HI_ad on the Si termination of tetragonal WSi2(112) already bearing O adatoms at an areal density of 14.5 nm⁻², 1.24 nm² of surface per periodic cell by RPBE//rev-vdW-DF2 (remark: the same calculation in rev-vdW-DF2 missed its lab check on clean surfaces; the surface itself rearranges; the layer has a lower arrangement that the search missed; may include a further rebuilding of the surface) → adsorption energy, with more negative values meaning stronger binding 0.14 eV